B20 cobalt monosilicide (P2$_{1}$3), (001) surface plane, t$_{film}$ = 8.9 Å
functional: DFT-LDA
workfunction: 4.75 eV
measured: CoSi (P213): work function = 4.87 eV (polycrystal)

PtTe (R$\bar{3}$m), atomically thin sheet, N = 4 layers
functional: r²SCAN+D3(BJ)
workfunction: 4.69 eV

L10 FeNi, (110) surface plane, t$_{film}$ = 5.2 Å
functional: DFT-LDA
workfunction: 4.72 eV

LiMgPdSn-type AlCoFeV, (110) surface plane, t$_{film}$ = 4.0 Å
functional: AM05
workfunction: 4.42 eV

ordered GeS$_{0.5}$Se$_{0.25}$Te$_{0.25}$, neutral Ge-site vacancy (next to 2 S and 1 Te) in a sheet, simulation box of 32 atoms
functional: WC
remark: doubtful
workfunction: 4.63 eV

FeSi-type rhenium monosilicide, (001) surface plane, t$_{film}$ = 4.8 Å
functional: GGA-PBE
workfunction: 5.01 eV

CuAgMg$_{2}$As$_{2}$ (P$\bar{4}$m2), (001) surface plane, t$_{film}$ = 19.9 Å
functional: GGA-PBE
workfunction: 3.47 eV

AuCoSi$_{2}$ (Pmn2$_{1}$), (100) surface plane, t$_{film}$ = 7.0 Å
functional: GGA-PBEsol
workfunction: 4.82 eV

MoW$_{2}$S$_{4}$Se$_{2}$, P on the Se site (next to 2 Mo and 1 W) in a sheet, 1 in every 6 substituted
functional: revTPSS
remark: doubtful
workfunction: 5.86 eV

ReMoS$_{4}$ (Pmma), atomically thin sheet, 1 ML
functional: optB88-vdW
workfunction: 4.63 eV

NiPd$_{2}$IrGe$_{2}$ (P2$_{1}$/m), (010) surface plane, t$_{film}$ = 3.8 Å
functional: rVV10
workfunction: 4.99 eV

MnSnGe (P4/nmm), (100) surface, 4.3 Å film
functional: GGA-PBE
remark: not the ground state
workfunction: 4.24 eV

ordered Zr$_{0.5}$Ti$_{0.5}$Si$_{2}$ (Amm2), (010) surface plane, t$_{film}$ = 7.2 Å
functional: GGA-PBEsol
workfunction: 4.41 eV

CoFe (R-3m), (11-20) surface, 7.5 Å film
functional: GGA-PBE
workfunction: 4.10 eV

Au$_{2}$Pd (Cmcm), (001) surface plane, t$_{film}$ = 6.2 Å
functional: DFT-LDA
workfunction: 5.57 eV

nickel monosilicide, (001)-oriented film, t ≈ 11 Å, outermost Ni atoms replaced with Co
functional: optB88-vdW
workfunction: 4.77 eV

TaTiGe$_{2}$ (Amm2), (010) surface plane, t$_{film}$ = 7.5 Å
functional: GGA-PBEsol
workfunction: 3.79 eV

MgCdZn2O4 (Amm2), (010) surface, 8.0 Å film
functional: GGA-PBE
workfunction: 4.99 eV

Ni$_{2}$HfSi$_{2}$ (I4/mmm), (100) surface plane, t$_{film}$ = 3.7 Å
functional: WC
workfunction: 4.30 eV

tetragonal rutile vanadium dioxide, (001) surface plane, t$_{film}$ = 5.6 Å
functional: GGA-PBEsol
workfunction: 4.81 eV
measured: VO2 (P21/c): work function = 4.81 eV

LaPt2GeSi (P4/nmm), (100) surface, 6.5 Å film
functional: GGA-PBE
workfunction: 3.96 eV

MoWC (P2$_{1}$/c), (001) surface plane, t$_{film}$ = 12.2 Å
functional: r²SCAN+rVV10
workfunction: 4.33 eV

InMo$_{3}$Se$_{3}$ (P6$_{3}$/m), (0001) surface plane, t$_{film}$ = 8.9 Å
functional: DFT-LDA
workfunction: 4.71 eV

Zn$_{2}$CuMn (P4/mmm), (110) surface plane, t$_{film}$ = 7.7 Å
functional: DFT-LDA
workfunction: 4.06 eV

Al$_{4}$CuRu (P4/mmm), (101) surface plane, t$_{film}$ = 6.7 Å
functional: DFT-LDA
workfunction: 4.31 eV

β-MoB2 (R-3m), (11-20) surface, 9.0 Å film
functional: DFT-LDA
workfunction: 5.30 eV

hcp palladium (P6$_{3}$/mmc), (10$\bar{1}$0) surface plane, t$_{film}$ = 7.1 Å
functional: r²SCAN
workfunction: 5.24 eV
measured: Pd (fcc, Fm-3m): work function = 5.12 eV

ordered NiGe$_{0.5}$Si$_{0.5}$ (Pmm2), (110) surface plane, t$_{film}$ = 4.5 Å
functional: GGA-PBEsol
workfunction: 4.86 eV

Ti2CN (R-3m), (10-10) surface, 4.3 Å film
functional: r²SCAN
workfunction: 4.01 eV

bcc tantalum, (111) surface plane, t$_{film}$ = 4.8 Å
functional: GGA-PBE
workfunction: 3.69 eV
measured: work function = 4 eV (single crystal, (111) face, linear temperature fit extrapolated to 0 K, thermionic emission)

Bi2ScSbSe2Te4, neutral Te vacancy (next to 3 Bi, 2 Sb and 1 Sc) in a sheet, 20-atom cell
functional: GGA-PBE
remark: doubtful
workfunction: 4.81 eV

Ag2CuSn (Pmn21), (100) surface, 4.6 Å film
functional: optB88-vdW
workfunction: 4.50 eV